Computed values

PdAsS (P213, cubic) | HSE06 | density of states within about 0.4 eV of the Fermi level: 0.357 states/eV per atom
Pt9Pd2Au (P4/mmm, tetragonal), neutral Pt monovacancy (site 2 of 4), supercell size: 24 atoms, reference: pure elements | HSE06 (remark: doubtful: it includes the strain energy of another functional's geometry) | defect formation energy: 0.89 eV
Mg4SiGeO8 (P3m1) | PBEsol0 | calculated band gap: 6.73 eV
Cs2PbCl2IBr (Fmm2, orthorhombic) | HSE06 | calculated band gap: 3.31 eV
LaHfNbN3 (P21/m), (100) surface, 16.7 Å film | r2SCAN+SOC (remark: doubtful: it includes the strain energy of another functional's geometry) | surface energy: 2.22 J/m2
Cs2NaLi2Br5 (C2/m, monoclinic) | PBEsol | hole mass (harmonic mean over directions): 1.172 m_e
Zr2Co2Al (Immm), (010) surface, 10.4 Å film | HISS | density of states within about 0.2 eV of the Fermi level: 0.434 states/eV per atom
Ti4CrPd3 (P4/mmm) | MACE-MPA-0 (machine-learned potential) | elastic constant C44: 57.95 GPa | Poisson's ratio (Hill average): 0.373 | longitudinal speed of sound in a polycrystal: 5.220 km/s | transverse speed of sound in a polycrystal: 2.350 km/s | elastic Debye temperature: 318.5 K
HgB2SnO6 (R-3, rhombohedral) | DD-RSH-CAM | calculated widest gap near the Fermi level: 5.128 eV | calculated gap between filled and empty levels: 5.128 eV
perovskite KVF3 (Pm-3m), Ba substituting for K, 1 in 8 | r2SCAN (remark: not the ground state) | net spin moment of the cell: 24.93 μB | largest spin moment on one atom: 2.471 μB
(001)-oriented V2Mo2C3 surface (C2/m, monoclinic), 10.2 Å thick film | r2SCAN | work function: 3.58 eV
HfTi2In (P4/mmm, tetragonal), Zn substituting for In, site fraction 1/8 | PBEsol | density of states within about 0.4 eV of the Fermi level: 1.129 states/eV per atom